At the RPBE ΔSCF on r2SCAN+rVV10 geometries level, a surface Ru atom (bonded to 9 Ru, and to Cl of the adsorbate; 1.2 Å below the adsorbate-free surface's top heavy atom; one of 2 alike) beside intact adsorbed NbCl5 on Ru(0001)-p(2×2)-O (θ = 1/4, hcp sites) (coverage 0.99 per nm²) (remark: its lab check passed, but had no case like this) shows a binding energy of the Ru 3d5/2 photoemission line (zero at the Fermi level, calibrated using one measured line) of 279.68 eV and a ruthenium 3d5/2 core-electron binding energy shift (ΔCEBE) from the same level in the substrate of -0.32 eV.
At the RPBE ΔSCF on r2SCAN+rVV10 geometries level, a Ru atom (bonded to 4 O) of intact adsorbed RuO4 on uncovered (111) face of aluminum (coverage 0.91 per nm²) (remark: its lab check passed, but had no case like this; its calibration, in a metal, may not carry over; at best metastable, as a reacted form is lower; less sure for a transition metal in a compound) shows a binding energy of the Ru 3d5/2 photoemission line (zero at the Fermi level, calibrated using one measured line) of 281.83 eV.